Calculated properties

ωB97X-D3(BJ) run on gaseous SeMe(SH), name: methyl(sulfanyl)selenium finished: distance between the selenium and carbon atoms = 1.942 Å, distance between the selenium and sulfur atoms = 2.177 Å, C–Se–S interatomic angle = 100 deg